First-principles data

| compound | symmetry | system | theory | remark | result |
|---|---|---|---|---|---|
| LaRhS3 | Pnma | - | r2SCAN+rVV10 | - | volume per atom 19.3 Å³/atom |
| tetragonal ZnGa2SnAs4 | I-42m | - | r²SCAN | - | theoretical density 5.39 g/cc; energy relative to competing phases 5 meV atom⁻¹; cohesive energy of the solid 3.07 eV per atom |
| tetragonal SrAu2O4 | I41/a | - | r²SCAN | - | theoretical density 9.21 g/cc; energy relative to competing phases -219 meV atom⁻¹; cohesive energy of the solid 4.07 eV per atom |
| tetragonal Tl3InSe4 | I-42m | - | HSE | - | calculated direct gap Eg^dir 1.12 eV |
| orthorhombic GeSeS | I212121 | - | r2SCAN with the gap of HSE06, with independent particles | - | film extinction coefficient at 193 nm 1.98; film refractive index at 193 nm 2.19 |
| BeWO(PO4)2 | P2/c | temperature: 300 | r²SCAN | - | r2SCAN Boltzmann-transport lattice thermal conductivity κl along the best-conducting direction at 300 K 12.88 W/m-K; direction-averaged phonon thermal conductivity of the isotopically pure crystal at 300 K from the Boltzmann transport equation with r2SCAN 11.34 W/m-K; proportion of heat-carrying phonon scattering due to four-phonon interactions in an r2SCAN BTE calculation at 300 K 4.7 %; κ-weighted median phonon MFP (r2SCAN, BTE, 300 K) 67.9 nm; lattice contribution to the thermal conductivity along a at 300 K (Boltzmann transport, r2SCAN functional) 12.88 W/m-K; r2SCAN lattice thermal conductivity κL in the b direction at 300 K from the phonon Boltzmann equation 11.54 W/m-K |
| Bi2O2S | Pnnm | - | r²SCAN | - | formation energy -1.04 eV per atom |
| tetragonal ZnInN2 | I-42d | - | r2SCAN+rVV10 | - | formation energy 0.21 eV per atom |
| TlRuI3 | Pnma | - | r2SCAN+rVV10 | - | volume per atom 31.2 Å³/atom |
| La2Cu2O5 | Pbam | - | r2SCAN+U | - | calculated E_gap 1.62 eV |
| rhombohedral CdNi2O4 | R-3m | - | r²SCAN | - | volume per atom 10.9 Å³/atom |
| KSb2Se4 | P-1 | - | HSE | - | calculated direct gap Eg^dir 2.01 eV |
| hexagonal MgTiB4 | P6/mmm | - | r²SCAN | - | magnetic moment 0.00 μB per atom |
| half-Heusler HfCoSb | - | (100) surface, without spin polarization | r²SCAN | - | surface energy σ 2.14 J/m² |
| tetragonal ZnBeSe2 | P-4m2 | temperature: 300, grain: 20 | r2SCAN+rVV10 | - | r2SCAN Boltzmann-transport lattice thermal conductivity κl along the best-conducting direction at 300 K 25.59 W/m-K; direction-averaged phonon thermal conductivity of the isotopically pure crystal at 300 K from the Boltzmann transport equation with r2SCAN 26.07 W/m-K; proportion of heat-carrying phonon scattering due to four-phonon interactions in an r2SCAN BTE calculation at 300 K 10.0 %; κ-weighted median phonon MFP (r2SCAN, BTE, 300 K) 112.9 nm; lattice contribution to the thermal conductivity along a at 300 K (Boltzmann transport, r2SCAN functional) 25.59 W/m-K; r2SCAN lattice thermal conductivity κL in the b direction at 300 K from the phonon Boltzmann equation 25.59 W/m-K |
| orthorhombic DyScSe3 | Pnma | (121) surface | r2SCAN+rVV10 | 4f levels left out | ionization energy 5.94 eV |